First-principles data

At the DFT-r2SCAN level, hexagonal Laves phase ZrAl2 shows a computed band gap of 0.00 eV. Experimentally, ZrAl2 (P63/mmc) has a band gap of 0 eV (a metal, no gap). According to diffusion Monte Carlo on cohesion (with LDA's fixed nodes, against r2SCAN), Cs2NaAl3F12 (space group R-3m) has a cohesive energy correction ΔE_coh from diffusion quantum Monte Carlo of 0.05 eV per atom. According to r2SCAN, by a search for non-collinear orders, Mn2GaC MAX phase (space group P63/mmc) has a total magnetic moment allowing for noncollinear order of 0.00 μB per formula unit. At the DFT-r2SCAN level, CuV2O6 (space group P-1) shows a K of 42 GPa, a shear modulus of elasticity of 30 GPa and a Young's modulus E of 72 GPa.